Calculated properties

Task: estimate the r²SCAN molecular dynamics result for the recoil ejection of HfF3 from the surface of a-HfO2 dosed with 15.1 HF per nm², starting from the bare surface (entire HfF3 fragment knocked perpendicularly away from the surface, initially held by 3 Hf–F bonds with its Hf atom 1.54 Å lower than the highest atom, lateral cell area 1.19 nm², 0 K) (remark: not checked against measurements; it probably comes clear as an ion, and the cost of making it neutral is counted; may be off, as the trajectory didn't conserve energy well; a learned potential made the glass).
Answer: estimated outward translational kinetic energy of emitted HfF5 far from the surface, given a recoil of 14.88 eV 0.44 eV

Q: What does PBE0-D3(BJ)//ωB97X-D3(BJ) give for the metathesis reaction HfHI3 + SiH4 → HfH2I2 + SiH3I in the gas phase (remark: not checked against measurements; the saddle lies below the separated products)?
A: The activation enthalpy at 298 K relative to the separated reactants on the singlet surface is 70.3 kJ mol⁻¹.

Task: estimate the rev-vdW-DF2//r²SCAN+rVV10 result for the reaction Co(C5H5)(CO)* → Co(C5H5)* + CO* (further dissociation; following CoCp(CO)2 → Co(C5H5)(CO)* + CO*; the grafted Co is bonded to three Cu of the surface) on clean (111) surface of Cu (periodic surface cell, 0.88 nm²) (remark: not checked against measurements).
Answer: reaction energy, E(products) − E(reactants) 0.98 eV and energy of reaction to the product, lowest-energy site found 0.78 eV

Task: estimate the optB88-vdW//rev-vdW-DF2 result for Mo((CH3)3CN)2(N(CH3)2)2* → Mo(CH3C(CH2)(CH3)N)((CH3)3CN)(N(CH3)2)2* + H* on Mo(110) with 5.7 CH3/nm² preadsorbed (cell cross-section 1.75 nm^2) (remark: the same calculation in rev-vdW-DF2 missed its lab check on clean surfaces' barriers; getting through the layer probably has a higher barrier; it binds differently on the clean surface).
Answer: transition-state energy relative to that on the clean surface, both referenced to the gas phase 3.72 eV

Q: What does r²SCAN+rVV10 give for SiMe3(NMe2) adsorbed on AlN(10-10), with one OH on each top Al and one H on each top N (molecular adsorbate, areal density 1.08 nm⁻²) (remark: the surface is metastable, as it has a lower form)?
A: The surface deformation energy is 0.13 eV, the adsorbate strain energy (distortion/interaction analysis) is 0.03 eV, the interaction energy of the strained adsorbate and surface in the distortion/interaction analysis is -0.90 eV and the E_c^nl contribution to E_ads is -0.41 eV.

Task: estimate the PBEsol on HSE06 geometries result for B on C's site next to B on Si's site in 3C-SiC in F-43m (3C polytype, charge +1, spin 1/2, about Cs symmetry, nucleus: Si with 3 C at 1.87 to 1.90 Å and 1 B at 1.93 Å, 1.93 Å from the atom with the most spin) (remark: probably depends on the cell's size; the isotropic part lacks core polarization).
Answer: isotropic hyperfine constant a(²⁹Si) 10.1 MHz and anisotropic ²⁹Si hyperfine constant b (A∥ = a + 2b) 0.51 MHz

Q: What does HSE06 ΔSCF on r²SCAN geometries give for a Pd atom occupying a Ga lattice site (PdGa) in CuAu-I ordered In0.5Ga0.5As (In and Ga in alternate (001) planes (the real alloy is mostly random), charge -1, atom: As with 1 Ga at 2.42 Å, 1 Pd at 2.44 Å and 2 In at 2.63 Å, 2.4 Å from the defect) (remark: such values missed their lab check; one k-point can split like atoms by about 0.3 eV)?
A: The ΔBE(As 3d) vs. defect-free bulk is -0.41 eV.

Q: What does r²SCAN give for Cd on Ga's site next to Zn on Ga's site in wurtzite GaN in P63mc (net spin 1 μB at charge -1 and 0 μB at charge -2, in a metastable form at charge -2) (remark: the pair isn't bound at some charges; such barriers missed their lab check, and real ones can be far lower)?
A: The classical barrier for electron capture at charge state -1 (configuration-coordinate diagram) is 0.76 eV, the E_b (Marcus), electron capture, q = -1 is 1.10 eV and the nonradiative hole capture barrier in the Marcus approximation, charge state -2 before capture is 0.37 eV.

Q: What does GGA-PBEsol give for the band of the N-H stretch of weakly hydrogen-bonded NH2 bonded to Si (one mode per cell) at the reacting site before the step N-HfCl2(NH2)* + NH3 → N-HfCl(NH2)2* + HCl (earlier: HfCl4 binds at N-H and loses Cl as HCl, then NH3 replaces the grafted group's Cl with NH2, releasing HCl) on β-Si3N4(0001) with NH2 and NH coverages of 6.0 and 6.0 nm⁻² (supercell cross-section 1.5 nm²) (remark: not checked against measurements)?
A: The infrared intensity I_⊥ (per cell, field perpendicular to the surface plane) is 27 km/mol.

Q: What does ωB97X-D3(BJ) give for the metathesis reaction SiH2(CH3)2 + BH3 → SiH3CH3 + BH2CH3 in the gas phase?
A: The length of the newly formed Si–H bond in the first product is 1.49 Å, the Mayer bond order of the first product's new silicon–hydrogen bond is 0.95, the Hirshfeld partial charge on the Si atom of the first product is 0.31 e, the length of the newly formed B–C bond in the second product is 1.56 Å, the second-product Mayer bond order for the newly created B–C bond is 1.16 and the q_Hirshfeld(B) in product 2 is 0.18 e.

Task: estimate the binary-encounter-Bethe (BEB) theory on G0W0 levels//ωB97X-D3(BJ) result for gaseous SiF3(OSiH3) (name: trifluoro(siloxy)silane) (remark: not checked against measurements).
Answer: electron-impact TICS at 15 eV 0.353 Å², electron-impact TICS at 20 eV 2.02 Å², electron-impact TICS at 30 eV 5.52 Å², electron-impact TICS at 50 eV 8.95 Å², electron-impact TICS at 70 eV 10.2 Å² and electron-impact TICS at 100 eV 10.5 Å²

Task: estimate the r²SCAN result for an O atom (bonded to 1 In and 2 Zn; 2.54 Å from the defect) at interstitial H (charge -1; as H on metal; nearest metals In at 1.8 Å, Zn at 1.8 Å, Zn at 2.8 Å, Zn at 2.9 Å and Zn at 3.0 Å) in amorphous In-Zn oxide (In:Zn = 1:5) (remark: such values missed their lab check; a learned potential made the glass; usually not the lowest form at this charge).
Answer: ¹⁷O C_Q 3.01 MHz and η_Q 0.63